Calculated properties

Compound & Symmetry & Theory & Result & measured \\
\hline
rhombohedral CrFeO3 & #148 & r2SCAN linear response & linear-response Curie–Weiss temperature Θ_CW -901 K & - \\
orthorhombic In2PdSe4 & #74 & r2SCAN+rVV10 & net spin moment 0.00 μB/atom & - \\
tetragonal F6FeMo & #91 & r2SCAN+U & max. atomic moment 4.08 μ_B; spontaneous magnetization 0.15 T; lowest energy among non-FM spin configurations, referenced to FM -56 meV per magnetic atom & - \\
K3OsNb2O6(BO3)2 & Amm2 & DFT (r2SCAN) & net spin moment 0.00 μB/atom & - \\
Au2RuTe3 & P63/mmc & r2SCAN+rVV10 & formation energy per atom 0.14 eV per atom & - \\
monoclinic As2Ta & #12 & DFT (r2SCAN) & density 10.14 g/cc; energy above the convex hull of competing phases -113 meV atom⁻¹; cohesive energy 5.10 eV per atom; DOS at the Fermi level 0.07 per eV per atom & density = 10.34 g/cm³ (NbAs2 type, X-ray density, X-ray diffraction) \\
monoclinic Fe2PdS4 & #15 & r2SCAN+rVV10 & net spin moment 0.00 μB/atom & - \\
monoclinic CIn4 & #13 & DFT (r2SCAN) & density 6.61 g/cc; cohesive energy 3.42 eV per atom; DOS at the Fermi level 0.37 per eV per atom & - \\